First-principles data

Crystal & Case & Theory & Remark & Formation energy (charge +1) [eV] \\
\hline
Ge on Hf's site near the interface of monoclinic HfO2(001) on amorphous SiO2 & 0.5 Å into the monoclinic HfO2 from interface 2, at a site bonded to 7 O, Fermi level at the VBM of monoclinic HfO2, against Ge and hcp Hf & r2SCAN & one site in one model; includes a wider rearrangement of the stack; not checked against measurements & 6.20 \\